## Li3GdAs2 (space group P-3m1)
PBE0 results
remark: doubtful
computed energy band gap: 0.90 eV

## Zr-Mg-In compound Zr$_2$MgIn (space group Cmmm, No. 65)
AM05 results
computed energy band gap: 0.00 eV

## AlVO4 (space group Fd-3m)
DD-RSH-CAM results
computed energy band gap: 5.98 eV

## KCN (space group Pmmn), +6.75% shear strain between [001] and [100]
DFT-HSE06 results
computed energy band gap: 6.83 eV

## strontium tantalum oxide Sr$_3$Ta$_2$O$_8$ (space group R-3m, No. 166)
HSEsol results
computed energy band gap: 5.61 eV

## lead titanium oxide PbTi$_2$O$_5$ (space group Pmmn, No. 59)
DFT-HSE06 results
computed energy band gap: 3.71 eV

## indium aluminum antimonide In$_2$AlSb$_3$ (space group Cm, No. 8)
r2SCANh+SOC results
computed energy band gap: 0.82 eV

## strontium calcium bismuth oxide SrCaBi$_4$O$_8$ (space group Cm, No. 8), -1.2% equibiaxial strain in (100)
HSE06+D3(BJ) results
computed energy band gap: 3.78 eV

## sodium tantalum niobium oxide Na$_2$TaNbO$_6$ (space group Imm2, No. 44)
DFT-HSE06 results
computed energy band gap: 3.67 eV

## barium strontium tin oxide BaSr$_2$SnO (space group P4/mmm, No. 123)
DFT-HSE06 results
computed energy band gap: 0.00 eV

## Cs-Ag-Bi compound CsAg$_2$Bi (space group Pmmn, No. 59), with the lattice vectors of CsNa$_2$Bi
DFT-HSE06 results
computed energy band gap: 0.00 eV

## AcAg$_2$BS$_2$Se$_2$ (space group C2, No. 5)
DD-PBE0 results
computed energy band gap: 1.15 eV

## C$_2$N$_2$Ti$_3$V (space group P4mm, No. 99)
DFT-PBEsol results
computed energy band gap: 0.00 eV

## CuGa2AsSe2 (space group I-4m2), at the lattice parameters of CuGa2AsTe2
DFT-r2SCAN results
computed energy band gap: 0.00 eV

## H$_6$Hf$_2$Te$_3$Ti (space group Cm, No. 8)
HISS+SOC results
remark: doubtful
computed energy band gap: 0.63 eV

## As$_2$BiCd$_2$SbSn$_2$ (space group C2, No. 5), +2.4% [100] uniaxial strain, lateral dimensions fixed
PBE0 results
computed energy band gap: 0.51 eV

## Sr-Pt-Sn compound Sr$_2$Pt$_2$Sn (space group Immm, No. 71)
DFT (LDA) results
computed energy band gap: 0.00 eV

## B$_7$NP$_6$ (space group I-4m2, No. 119)
DFT-HSE06 results
computed energy band gap: 1.25 eV

## yttrium copper aluminum germanide Y$_3$CuAl$_3$Ge$_2$ (space group P-62m, No. 189)
GAM results
computed energy band gap: 0.00 eV

## hafnium telluride HfTe (space group I4$_1$md, No. 109), +2.25% shear, axes [110] and [001]
DFT-r2SCAN results
computed energy band gap: 0.00 eV

## ordered TaAs$_{0.5}$P$_{0.5}$ (space group Pmc2$_1$, No. 26), with the lattice vectors of Mo$_2$AsP
HISS results
computed energy band gap: 0.00 eV

## barium zinc oxide BaZnO$_2$ (space group P3$_1$21, No. 152)
DFT-HSE06 results
computed energy band gap: 3.96 eV

## kesterite-type Ag$_2$GeS$_4$Zn
DFT-HSE06 results
computed energy band gap: 2.16 eV
lab value: Ag2GeS4Zn (phase not stated): band gap = 2.5 eV (powder)

## rubidium potassium telluride RbKTe (space group P4/nmm, No. 129)
DFT (LDA) results
computed energy band gap: 1.55 eV